Relaxed structures from a DFT study of these cases:
- a Si dangling bond (backed by two Si and one O) with added S near the interface of SiO2 on Si0.75Ge0.25(001) strained to Si
- a Si dangling bond (backed by two Si and one O) near the interface of SiO2 on Si0.75Ge0.25(001) strained to Si

They can include metastable forms and reference structures, such as a clean host or a free molecule. Learned potentials proposed many of the starting structures, and made any amorphous part.

A periodic cell (Ge20H5O69SSi113, charge +1), relaxed in r2SCAN:
208
Lattice="10.8886 0 0 0 10.8886 0 0.5327 0.1803 30.2467" pbc="T T T"
O 2.86 8.208 0.144
S 1 2.654 0.245
O 8.307 2.808 0.276
Si 1.676 7.125 0.548
Si 1.539 0.737 0.562
Si 4.394 4.101 0.617
Si 4.008 9.279 0.638
Si 7.255 1.621 0.749
Si 9.175 9.139 0.747
Si 7.46 7.434 0.759
Si 9.274 3.996 0.884
Si 2.832 5.451 1.824
Si 0.104 8.185 1.957
Si 5.624 8.229 1.972
Si 5.676 2.79 2.054
Si 8.197 5.629 2.083
Si 2.938 10.774 2.135
Si 8.312 10.898 2.058
Si 10.897 2.929 2.195
Si 4.221 6.795 3.263
Si 9.698 1.319 3.415
Si 4.223 1.462 3.36
Si 1.54 4.207 3.393
Si 9.693 6.848 3.415
Si 1.441 9.478 3.416
Si 6.883 9.613 3.415
Si 6.948 4.168 3.452
Si 2.868 2.806 4.741
Si 8.371 2.789 4.739
Si 2.899 8.16 4.702
Si 8.304 8.243 4.735
Ge 5.522 0.059 4.807
Ge 0.142 5.49 4.828
Ge 5.512 5.474 4.792
Ge 0.138 10.868 4.832
Ge 1.527 1.423 6.168
Ge 6.977 1.448 6.161
Si 4.186 4.106 6.199
Si 9.672 4.086 6.194
Ge 1.554 6.874 6.199
Ge 6.952 6.874 6.157
Si 4.172 9.527 6.16
Si 9.619 9.532 6.203
Si 8.307 5.456 7.531
Si 5.554 8.217 7.549
Si 2.856 10.899 7.545
Si 11.018 2.748 7.575
Si 5.58 2.785 7.552
Si 2.869 5.462 7.591
Si 11.013 8.21 7.557
Si 8.3 10.919 7.565
Si 4.21 1.403 8.874
Si 9.644 1.395 8.939
Si 1.512 4.082 8.925
Si 6.96 4.112 8.918
Si 9.661 6.819 8.888
Si 4.215 6.853 8.936
Si 1.489 9.552 8.916
Si 6.925 9.559 8.911
Si 8.302 8.18 10.233
Si 2.896 2.751 10.283
Si 8.303 2.768 10.311
Ge 11.002 5.425 10.287
Ge 5.579 5.457 10.313
Si 2.854 8.22 10.295
Ge 5.529 10.927 10.285
Ge 11.001 10.887 10.321
Ge 1.546 1.388 11.699
Ge 6.894 1.431 11.717
Si 4.224 4.081 11.711
Si 9.66 4.081 11.723
Ge 1.518 6.805 11.689
Ge 6.986 6.848 11.714
Si 9.602 9.487 11.661
Si 4.172 9.582 11.7
Si 10.94 8.112 13.022
Si 5.559 8.245 13.011
Si 8.223 10.833 12.997
Si 11.045 2.732 13.062
Si 2.912 5.441 13.084
Si 8.337 5.442 13.114
Si 5.537 2.79 13.179
Si 2.863 10.913 13.153
Si 9.608 1.296 14.257
Si 1.427 9.433 14.328
Si 1.559 4.064 14.426
Si 4.272 6.893 14.387
Si 6.881 9.534 14.441
Si 6.979 4.14 14.517
Si 9.651 6.807 14.514
Si 4.186 1.425 14.58
Si 10.897 10.753 15.589
Si 8.377 2.655 15.712
Si 2.812 8.165 15.719
Ge 11.091 5.415 15.83
Si 8.271 8.222 15.813
Ge 5.766 5.736 15.854
Ge 5.579 10.917 15.918
Si 3.021 2.971 15.968
O 1.076 0.902 16.28
Si 10.078 3.62 16.993
Si 4.206 4.599 17.102
Si 1.817 6.577 17.132
Si 3.963 9.615 17.12
Si 9.42 9.758 17.104
Si 7.299 1.16 17.158
Si 0.801 1.998 17.445
O 2.31 2.617 17.465
Ge 6.938 7.172 17.503
O 3.029 5.608 17.661
O 8.371 10.906 17.655
H 3.029 10.543 17.817
O 5.012 3.978 18.37
H 9.651 3.982 18.356
O 1.103 7.217 18.444
O 9.989 8.962 18.421
O 6.793 2.002 18.458
Si 5.352 8.555 18.628
O 11.164 1.17 18.734
Si 6.317 3.399 19.12
O 7.547 4.463 19.146
O 9.584 6.405 19.178
Si 10.622 7.662 19.166
Si 8.005 6.015 19.378
O 5.982 9.826 19.477
O 4.765 7.52 19.77
Si 10.91 1.214 20.328
O 5.855 3.104 20.624
O 9.329 1.185 20.734
O 11.016 8.115 20.665
O 0.693 2.579 20.832
O 0.69 10.755 20.948
O 4.663 0.764 21.001
O 7.737 6.316 20.966
Si 5.664 10.39 20.969
O 3.274 2.914 21.267
Si 4.569 7.659 21.379
Si 4.739 2.309 21.474
O 1.659 4.942 21.478
Si 10.913 9.428 21.599
O 7.039 10.91 21.613
Si 1.787 3.333 21.735
O 3.038 7.279 21.728
O 4.96 9.18 21.796
Si 8.598 0.265 21.864
O 9.339 9.715 21.869
O 5.508 6.642 22.208
Si 7.016 6.104 22.407
Si 2.3 6.045 22.466
O 6.994 4.553 22.897
O 5.247 2.484 23.004
O 0.755 9.145 23.002
O 8.758 0.974 23.304
O 1.442 2.893 23.253
O 3.4 5.247 23.354
O 1.162 6.588 23.465
O 7.719 6.989 23.574
Si 6.205 3.488 23.842
H 1.886 3.311 23.995
Si 0.643 7.972 24.098
O 10.022 7.754 24.571
O 7.215 2.572 24.715
Si 8.104 1.22 24.752
O 5.29 4.33 24.883
Si 3.905 5.149 24.873
Si 8.565 7.21 24.932
O 7.213 10.807 25.18
O 1.554 8.378 25.349
O 4.124 6.611 25.511
O 2.721 4.336 25.635
O 8.656 5.772 25.704
O 9.323 1.443 25.8
O 7.93 8.338 25.923
O 5.433 8.879 25.996
H 2.782 10.521 26.002
Si 6.898 9.563 26.173
O 0.775 2.721 26.359
Si 2.135 9.31 26.518
Si 4.563 7.67 26.649
Si 10.196 2.248 26.881
Si 2.016 3.611 26.885
Si 8.977 5.2 27.183
O 9.406 3.625 27.266
O 3.244 8.377 27.287
O 0.876 9.761 27.45
O 3.108 2.645 27.589
O 5.322 4.148 27.652
O 6.959 10.185 27.686
O 10.208 6.121 27.758
O 5.414 6.834 27.764
O 5.359 1.439 27.947
O 1.542 4.718 27.961
O 10.487 1.179 28.099
O 7.637 5.375 28.075
Si 4.578 2.825 28.232
Si 6.047 5.448 28.323
Si 11.103 10.653 28.605
Si 6.18 0.267 28.716
Si 0.514 5.672 28.759
O 1.406 6.853 29.426
O 10.003 9.812 29.437
H 7.722 7.316 29.582
O 5.137 10.262 29.592
O 7.242 1.024 29.67
O 1.455 10.857 29.688
O 4.419 3.085 29.833
O 10.633 4.889 29.935
O 5.769 5.352 29.929

A periodic cell (Ge20H5O69SSi113, charge +1), relaxed in r2SCAN:
208
Lattice="10.8886 0 0 0 10.8886 0 0.5327 0.1803 30.2467" pbc="T T T"
O 8.297 2.714 0.22
O 2.772 8.239 0.156
Si 4.61 3.6 0.32
S 2.494 3.837 0.504
Si 1.563 7.195 0.592
Si 3.945 9.342 0.553
Si 7.256 1.521 0.704
Si 7.514 7.482 0.675
Si 9.385 3.82 0.79
Si 9.256 9.233 0.787
Si 1.447 1.576 0.906
Si 8.309 5.595 1.916
Si 5.581 8.211 1.872
Si 2.896 0.079 1.969
Si 2.453 5.519 2.021
Si 0.076 8.259 2.043
Si 5.731 2.708 2.095
Si 8.257 10.867 2.114
Si 10.826 2.714 2.253
Si 4.208 6.74 3.193
Si 1.48 9.617 3.348
Si 4.204 1.437 3.374
Si 6.996 4.208 3.363
Si 9.655 6.834 3.404
Si 6.797 9.56 3.4
Si 9.558 1.293 3.545
Si 1.305 4.14 3.529
Si 2.861 8.172 4.618
Si 2.828 2.802 4.739
Ge 5.513 5.457 4.737
Si 8.247 8.218 4.717
Ge 5.483 0.035 4.82
Si 8.268 2.798 4.788
Ge 10.886 5.49 4.922
Ge 0.107 10.854 4.853
Si 4.123 9.498 6.144
Ge 1.486 1.424 6.178
Ge 6.903 1.438 6.191
Si 4.163 4.109 6.168
Ge 1.514 6.894 6.157
Ge 6.908 6.86 6.154
Si 9.581 9.503 6.191
Si 9.565 4.07 6.265
Si 5.511 8.208 7.542
Si 2.809 10.881 7.538
Si 10.976 2.745 7.59
Si 5.512 2.779 7.564
Si 2.841 5.479 7.552
Si 8.227 5.455 7.575
Si 10.974 8.198 7.555
Si 8.272 10.913 7.554
Si 4.154 1.391 8.876
Si 9.608 1.385 8.944
Si 1.485 4.096 8.905
Si 6.89 4.102 8.94
Si 9.622 6.813 8.893
Si 4.174 6.851 8.93
Si 1.442 9.546 8.916
Si 6.89 9.556 8.898
Si 8.268 8.185 10.229
Si 2.852 2.755 10.276
Si 8.265 2.765 10.31
Ge 10.974 5.425 10.284
Ge 5.525 5.458 10.326
Si 2.819 8.222 10.29
Ge 5.499 10.927 10.277
Ge 10.964 10.883 10.327
Ge 1.508 1.394 11.698
Ge 6.863 1.429 11.716
Si 4.181 4.076 11.715
Si 9.63 4.079 11.716
Ge 1.487 6.809 11.685
Ge 6.954 6.849 11.708
Si 9.565 9.486 11.664
Si 4.142 9.584 11.693
Si 10.911 8.115 13.019
Si 5.536 8.254 13.006
Si 8.195 10.839 13.001
Si 11.011 2.736 13.065
Si 2.877 5.445 13.082
Si 8.311 5.446 13.107
Si 2.836 10.92 13.145
Si 5.511 2.792 13.175
Si 9.582 1.299 14.265
Si 1.397 9.442 14.32
Si 1.525 4.072 14.425
Si 4.249 6.896 14.372
Si 6.857 9.542 14.443
Si 6.957 4.143 14.512
Si 9.629 6.809 14.51
Si 4.164 1.427 14.574
Si 10.881 10.763 15.599
Si 8.352 2.66 15.717
Si 2.787 8.168 15.695
Ge 11.063 5.419 15.839
Ge 5.753 5.752 15.841
Si 8.264 8.238 15.805
Si 3.008 2.987 15.948
Ge 5.553 10.922 15.922
O 1.065 0.907 16.289
Si 10.06 3.616 17.001
Si 4.192 4.615 17.082
Si 1.802 6.588 17.12
Si 3.935 9.606 17.105
Si 9.409 9.768 17.115
Si 7.277 1.165 17.165
O 2.309 2.637 17.449
Si 0.805 2.01 17.45
Ge 6.937 7.185 17.483
O 3.014 5.62 17.648
O 8.352 10.913 17.66
H 3.004 10.523 17.82
O 5 3.985 18.345
H 9.637 3.973 18.366
O 1.108 7.25 18.432
O 9.981 8.983 18.439
O 6.777 2.01 18.466
Si 5.337 8.555 18.604
O 11.217 1.201 18.766
Si 6.301 3.417 19.109
O 7.534 4.479 19.125
O 9.6 6.42 19.157
Si 10.633 7.683 19.174
Si 8.018 6.028 19.343
O 5.918 9.856 19.441
O 4.79 7.504 19.749
Si 10.934 1.219 20.355
O 5.824 3.139 20.611
O 9.342 1.138 20.703
O 11.052 8.124 20.672
O 0.664 2.594 20.908
O 7.76 6.341 20.927
O 4.675 0.79 21.036
Si 5.646 10.393 20.951
O 0.729 10.766 20.969
O 3.251 2.955 21.282
Si 4.591 7.641 21.357
Si 4.721 2.347 21.481
Si 10.976 9.428 21.629
O 7.063 10.833 21.56
O 1.565 4.96 21.671
O 3.067 7.228 21.697
Si 8.612 0.22 21.833
Si 1.768 3.337 21.816
O 4.939 9.175 21.767
O 9.4 9.698 21.912
O 5.55 6.645 22.19
Si 7.056 6.093 22.367
Si 2.366 6.054 22.555
O 7.073 4.528 22.819
O 5.253 2.531 23.005
O 0.87 9.158 23.011
O 8.728 0.964 23.253
O 1.494 2.811 23.319
O 3.511 5.184 23.304
O 7.762 6.954 23.544
O 1.482 6.715 23.733
Si 6.28 3.5 23.803
H 1.983 3.198 24.051
Si 0.748 8.075 24.201
O 10.103 7.694 24.419
Si 8.14 1.202 24.724
O 7.244 2.552 24.693
O 5.444 4.422 24.843
Si 4.001 5.128 24.828
Si 8.664 7.18 24.859
O 7.285 10.786 25.218
O 4.098 6.607 25.46
O 2.884 4.215 25.575
O 1.342 8.677 25.573
O 9.423 1.456 25.678
O 8.788 5.772 25.668
O 8.071 8.313 25.855
O 5.554 8.779 25.983
H 3.006 10.546 25.956
Si 7.011 9.488 26.159
O 0.878 2.694 26.338
Si 4.607 7.617 26.614
Si 2.272 9.474 26.634
Si 10.256 2.264 26.784
Si 2.153 3.547 26.842
O 9.447 3.619 27.15
Si 9.041 5.185 27.147
O 3.327 8.381 27.256
O 5.549 1.171 27.544
O 3.236 2.551 27.544
O 5.46 3.963 27.477
O 5.387 6.676 27.707
O 7.115 9.982 27.713
O 1.696 4.73 27.845
O 1.375 10.149 27.819
Si 4.802 2.551 27.948
O 10.253 6.031 27.851
O 10.426 1.25 28.037
O 7.672 5.345 27.999
Si 6.077 5.294 28.197
Si 6.254 11.018 28.607
Si 0.615 5.518 28.752
Si 11.351 11.055 28.794
O 5.118 10.199 29.45
O 1.361 6.745 29.511
H 7.741 7.366 29.501
O 7.248 0.912 29.623
O 4.997 2.506 29.561
O 10.394 10.064 29.643
O 1.424 1.051 29.799
O 10.884 4.465 29.814
O 5.767 5.082 29.799

A periodic cell (Ge20H5O69SSi113, charge +1), relaxed in r2SCAN:
208
Lattice="10.8886 0 0 0 10.8886 0 0.5327 0.1803 30.2467" pbc="T T T"
O 2.813 8.231 0.11
O 8.314 2.741 0.221
Si 1.643 7.154 0.572
Si 3.973 9.323 0.567
Si 7.199 1.607 0.664
Si 7.502 7.453 0.721
Si 9.434 3.803 0.807
Si 9.216 9.211 0.772
Si 1.4 1.361 0.907
Si 4.248 4.298 0.927
Si 8.328 5.569 1.929
Si 5.613 8.252 1.923
Si 5.63 2.763 2.019
Si 0.103 8.234 1.986
Si 2.901 10.881 2.022
Si 8.252 0.042 2.065
Si 2.758 5.646 2.054
Si 10.924 2.707 2.22
Si 6.972 4.189 3.345
Si 4.221 1.422 3.368
Si 1.49 4.146 3.401
Si 9.695 6.829 3.38
Si 4.247 6.923 3.362
Si 1.478 9.564 3.379
Si 6.86 9.604 3.405
Si 9.598 1.32 3.512
Si 2.877 2.794 4.739
Si 8.3 8.226 4.707
Si 2.885 8.257 4.743
Ge 5.53 0.056 4.823
Si 8.296 2.811 4.762
Ge 0.115 5.47 4.819
Ge 5.549 5.483 4.755
Ge 0.114 10.861 4.839
Ge 1.508 1.431 6.164
Ge 6.948 1.458 6.189
Si 4.201 4.117 6.171
Si 9.636 4.097 6.2
Ge 1.543 6.879 6.169
Ge 6.955 6.88 6.156
Si 9.612 9.51 6.196
Si 4.166 9.572 6.204
Si 8.298 5.472 7.548
Si 2.839 0.044 7.57
Si 5.556 2.796 7.564
Si 11.003 2.76 7.568
Si 2.875 5.477 7.562
Si 5.552 8.226 7.55
Si 11.005 8.198 7.555
Si 8.302 10.921 7.556
Si 4.19 1.43 8.897
Si 9.642 1.399 8.935
Si 1.512 4.099 8.906
Si 6.949 4.12 8.922
Si 9.657 6.827 8.902
Si 4.212 6.861 8.929
Si 1.479 9.553 8.913
Si 6.924 9.57 8.909
Si 8.299 8.195 10.238
Si 2.881 2.777 10.293
Si 8.3 2.775 10.307
Ge 11.006 5.432 10.286
Ge 5.572 5.468 10.315
Si 2.853 8.229 10.29
Ge 5.527 10.941 10.282
Ge 10.996 10.892 10.321
Ge 1.538 1.4 11.7
Ge 6.894 1.441 11.717
Si 4.219 4.098 11.717
Si 9.66 4.087 11.718
Ge 1.521 6.815 11.686
Ge 6.983 6.858 11.714
Si 9.599 9.499 11.666
Si 4.17 9.594 11.696
Si 10.942 8.121 13.018
Si 5.559 8.259 13.011
Si 8.225 10.848 13.003
Si 11.04 2.741 13.067
Si 2.911 5.456 13.09
Si 8.339 5.451 13.111
Si 2.863 10.927 13.149
Si 5.539 2.803 13.177
Si 9.608 1.309 14.269
Si 1.423 9.447 14.323
Si 1.556 4.075 14.428
Si 4.271 6.909 14.385
Si 6.885 9.545 14.441
Si 6.983 4.151 14.518
Si 9.66 6.812 14.51
Si 4.188 1.438 14.575
Si 10.902 10.765 15.597
Si 8.377 2.668 15.724
Si 2.804 8.176 15.712
Ge 11.091 5.42 15.842
Ge 5.772 5.755 15.847
Si 8.289 8.235 15.805
Ge 5.581 10.931 15.914
Si 3.024 2.984 15.963
O 1.087 0.904 16.293
Si 10.086 3.619 17.009
Si 4.208 4.618 17.089
Si 1.817 6.591 17.137
Si 3.962 9.622 17.102
Si 9.428 9.768 17.111
Si 7.3 1.168 17.164
Si 0.818 1.998 17.461
O 2.322 2.628 17.464
Ge 6.966 7.18 17.489
O 3.033 5.624 17.661
O 8.374 10.914 17.658
H 3.044 10.542 17.83
O 5.021 3.986 18.347
H 9.667 3.986 18.373
O 9.995 8.976 18.434
O 6.795 2.007 18.469
O 1.112 7.232 18.456
Si 5.378 8.572 18.584
O 11.21 1.164 18.761
Si 6.321 3.415 19.109
O 7.556 4.473 19.128
O 9.598 6.423 19.199
Si 10.635 7.682 19.185
Si 8.019 6.022 19.38
O 5.965 9.872 19.423
O 4.833 7.525 19.733
Si 10.906 1.228 20.347
O 5.84 3.145 20.613
O 9.313 1.181 20.704
O 11.037 8.14 20.683
O 0.643 2.621 20.842
O 4.624 0.817 20.932
Si 5.624 10.442 20.906
O 7.75 6.287 20.975
O 0.674 10.785 21.018
O 3.232 2.995 21.171
Si 4.593 7.694 21.329
Si 4.683 2.361 21.419
O 1.568 4.994 21.582
O 3.062 7.273 21.628
Si 10.895 9.438 21.637
O 7.004 10.937 21.56
Si 1.758 3.37 21.728
O 4.909 9.236 21.728
Si 8.565 0.259 21.82
O 9.306 9.708 21.846
O 5.546 6.735 22.206
Si 7.009 6.092 22.406
Si 2.373 6.082 22.467
O 6.921 4.538 22.88
O 5.147 2.505 22.969
O 0.701 9.147 23.061
O 1.505 2.844 23.233
O 3.537 5.226 23.214
O 8.713 0.952 23.268
O 1.483 6.714 23.65
O 7.734 6.903 23.609
Si 6.144 3.461 23.816
H 1.916 3.308 23.968
Si 0.689 8.004 24.196
O 10.1 7.487 24.504
Si 8.05 1.176 24.712
O 7.137 2.512 24.667
Si 3.905 5.138 24.772
O 5.266 4.288 24.911
Si 8.615 7.12 24.94
O 7.188 10.754 25.168
O 2.649 4.338 25.426
O 4.084 6.599 25.422
O 1.318 8.592 25.554
O 9.274 1.431 25.736
O 8.614 5.755 25.832
O 8.084 8.344 25.861
O 5.545 8.733 26.026
H 2.942 10.496 25.96
O 0.696 2.75 26.239
Si 6.984 9.482 26.157
Si 4.575 7.573 26.616
Si 2.22 9.404 26.618
Si 2 3.581 26.686
Si 10.14 2.249 26.806
O 3.128 2.523 27.205
O 9.32 3.574 27.254
Si 8.911 5.14 27.294
O 3.289 8.332 27.25
O 5.472 1.169 27.543
O 5.322 3.896 27.704
O 5.319 6.609 27.706
O 7.113 10.035 27.691
O 1.629 4.713 27.779
O 1.277 10.041 27.781
Si 4.587 2.471 27.877
O 10.433 1.226 28.028
O 10.154 5.976 27.97
O 7.553 5.255 28.184
Si 5.947 5.26 28.342
Si 6.228 11.038 28.595
Si 0.603 5.486 28.762
Si 11.247 10.929 28.763
O 4.331 2.164 29.493
O 1.424 6.679 29.502
H 7.698 7.377 29.545
O 10.217 9.946 29.533
O 5.159 10.177 29.468
O 7.166 1.047 29.566
O 10.977 4.409 29.849
O 1.317 0.773 29.866
O 5.537 5.212 29.922
S 3.222 3.162 30.207

A periodic cell (Ge20H5O69SSi113, charge -1), relaxed in r2SCAN:
208
Lattice="10.8886 0 0 0 10.8886 0 0.5327 0.1803 30.2467" pbc="T T T"
O 8.354 2.637 0.203
S 2.025 3.18 0.212
O 2.853 8.246 0.16
Si 4.22 4.008 0.281
Si 7.511 1.27 0.528
Si 1.741 7.095 0.622
Si 4.004 9.332 0.666
Si 9.425 3.758 0.79
Si 7.51 7.398 0.758
Si 9.291 9.067 0.79
Si 1.374 1.292 0.853
O 6.059 1.645 1.117
Si 2.918 5.437 1.82
Si 5.315 2.825 1.991
Si 8.281 5.486 1.951
Si 0.155 8.129 2.017
Si 5.631 8.21 1.964
Si 8.434 10.791 2.125
Si 2.852 10.872 2.062
Si 10.919 2.624 2.197
Si 1.492 4.133 3.291
Si 6.844 4.127 3.29
Si 4.194 6.829 3.274
Si 4.08 1.448 3.437
Si 9.657 6.778 3.383
Si 1.448 9.537 3.396
Si 6.864 9.6 3.396
Si 9.582 1.338 3.559
Si 8.194 2.78 4.743
Ge 5.489 5.457 4.731
Si 2.865 8.191 4.698
Si 8.27 8.2 4.708
Ge 5.491 0.063 4.784
Si 2.76 2.811 4.779
Ge 0.118 5.415 4.774
Ge 0.09 10.851 4.855
Si 9.593 4.066 6.15
Ge 1.508 6.847 6.146
Ge 6.913 6.84 6.136
Ge 1.457 1.41 6.202
Ge 6.889 1.431 6.199
Si 4.151 4.102 6.17
Si 4.146 9.534 6.155
Si 9.583 9.489 6.194
Si 8.273 5.443 7.52
Si 5.519 8.201 7.529
Si 10.981 8.173 7.54
Si 2.825 10.898 7.549
Si 10.935 2.739 7.568
Si 5.506 2.778 7.564
Si 2.835 5.462 7.56
Si 8.262 10.899 7.55
Si 4.154 1.403 8.892
Si 9.593 1.378 8.938
Si 1.467 4.077 8.892
Si 6.919 4.101 8.906
Si 4.176 6.847 8.919
Si 9.625 6.804 8.882
Si 1.456 9.531 8.896
Si 6.889 9.542 8.898
Si 8.272 8.174 10.225
Si 2.841 2.755 10.28
Si 8.261 2.76 10.306
Ge 10.974 5.417 10.277
Ge 5.545 5.453 10.299
Si 2.825 8.216 10.285
Ge 5.499 10.921 10.275
Ge 10.97 10.873 10.305
Ge 1.506 1.381 11.693
Ge 6.863 1.424 11.714
Si 4.189 4.08 11.701
Si 9.631 4.073 11.711
Ge 1.49 6.801 11.677
Ge 6.955 6.841 11.703
Si 9.574 9.481 11.654
Si 4.143 9.579 11.691
Si 10.918 8.11 13.016
Si 5.538 8.248 13.003
Si 8.203 10.834 12.995
Si 11.013 2.729 13.059
Si 2.887 5.445 13.076
Si 8.313 5.44 13.104
Si 2.837 10.914 13.144
Si 5.509 2.789 13.17
Si 9.586 1.294 14.263
Si 1.403 9.435 14.324
Si 1.534 4.066 14.414
Si 4.251 6.896 14.376
Si 6.861 9.537 14.437
Si 6.958 4.139 14.509
Si 9.631 6.804 14.506
Si 4.165 1.423 14.571
Si 10.885 10.758 15.593
Si 8.355 2.657 15.714
Si 2.797 8.169 15.71
Ge 11.072 5.415 15.831
Ge 5.755 5.748 15.843
Si 8.262 8.231 15.805
Si 3.012 2.984 15.942
Ge 5.561 10.921 15.919
O 1.07 0.895 16.296
Si 10.066 3.613 16.995
Si 4.196 4.61 17.081
Si 1.806 6.581 17.121
Si 3.951 9.609 17.122
Si 9.409 9.763 17.105
Si 7.283 1.164 17.162
Si 0.81 2.007 17.446
O 2.312 2.635 17.447
Ge 6.933 7.183 17.491
O 3.017 5.611 17.655
O 8.358 10.911 17.661
H 3.02 10.53 17.833
O 5.002 3.977 18.348
H 9.646 3.967 18.363
O 1.107 7.236 18.436
O 9.983 8.974 18.429
O 6.785 2.007 18.468
Si 5.35 8.559 18.629
O 0.342 1.202 18.768
Si 6.303 3.412 19.112
O 7.534 4.477 19.134
O 9.595 6.411 19.154
Si 10.627 7.674 19.165
Si 8.012 6.028 19.354
O 5.965 9.841 19.475
O 4.788 7.517 19.776
Si 10.952 1.212 20.355
O 5.83 3.134 20.614
O 9.359 1.141 20.696
O 11.033 8.116 20.665
O 0.697 2.573 20.92
O 7.766 6.344 20.938
O 4.701 0.778 21.04
Si 5.683 10.39 20.98
O 0.735 10.747 20.96
O 3.274 2.916 21.326
Si 4.602 7.645 21.388
Si 4.753 2.33 21.506
O 1.621 4.94 21.622
Si 10.97 9.417 21.626
O 7.085 10.864 21.602
O 3.079 7.235 21.735
Si 1.791 3.324 21.836
O 4.969 9.177 21.796
Si 8.64 0.249 21.857
O 9.4 9.71 21.915
O 5.564 6.647 22.209
Si 7.073 6.103 22.392
Si 2.368 6.034 22.557
O 7.078 4.537 22.827
O 5.309 2.506 23.016
O 0.862 9.131 22.998
O 8.816 1.021 23.253
O 1.48 2.841 23.341
O 3.498 5.189 23.342
O 7.79 6.964 23.556
O 1.373 6.653 23.657
Si 6.3 3.508 23.827
H 1.948 3.219 24.096
Si 0.736 8.039 24.185
O 10.087 7.75 24.49
Si 8.203 1.244 24.728
O 7.31 2.595 24.691
O 5.431 4.406 24.845
Si 3.975 5.087 24.88
Si 8.643 7.213 24.913
O 7.297 10.826 25.104
O 4.043 6.555 25.531
O 1.469 8.589 25.492
O 2.847 4.148 25.566
O 9.455 1.475 25.724
O 8.762 5.808 25.716
O 5.489 8.786 25.677
O 8.006 8.374 25.848
Si 6.895 9.541 26.024
H 2.898 10.62 25.978
O 0.938 2.624 26.485
Si 4.643 7.676 26.535
Si 2.256 9.46 26.608
Si 10.286 2.249 26.882
Si 2.204 3.543 26.934
O 9.501 3.647 27.178
Si 9.089 5.227 27.201
O 3.404 8.469 27.225
O 5.508 4.215 27.535
O 6.759 10.089 27.528
O 5.589 6.903 27.605
O 3.368 2.698 27.659
O 1.198 9.986 27.712
O 1.7 4.79 27.82
O 10.332 6.108 27.793
O 10.401 1.179 28.1
O 7.766 5.433 28.104
O 5.593 1.554 28.165
Si 6.155 5.52 28.273
Si 4.817 2.984 28.408
Si 6.289 0.197 28.709
Si 0.64 5.564 28.764
Si 11.206 10.823 28.782
O 7.68 0.603 29.437
O 1.45 6.735 29.533
O 10.184 9.797 29.511
H 7.72 7.407 29.57
O 5.233 10.265 29.633
O 10.746 4.572 29.766
O 5.723 5.446 29.838
O 1.3 0.527 29.913
